[HSE06+D3] CrBr2 (space group Cmc21) (remark: not the ground state): calculated energy band gap = 2.85 eV
[PBEsol+DMFT] Hf2NiSi3 (space group No. 69): calculated energy band gap = 0.00 eV